Cu<sub>2</sub>NiZn in P4/mmm by revPBE -> calculated band gap E<sub>g</sub> 0.00 eV
Mg<sub>6</sub>S<sub>4</sub>SeTe in P3m1 by PBE0+D3(BJ) -> calculated band gap E<sub>g</sub> 2.77 eV
In<sub>2</sub>MgS<sub>6</sub>Ti in R3, constrained to the MgBi<sub>2</sub>TiS<sub>6</sub> lattice by PBEsol -> calculated band gap E<sub>g</sub> 0.86 eV
ordered Sc<sub>0.75</sub>Al<sub>0.25</sub>N in P4/mmm, +2.4% [110] uniaxial strain, lateral dimensions fixed by r²SCAN -> calculated band gap E<sub>g</sub> 0.48 eV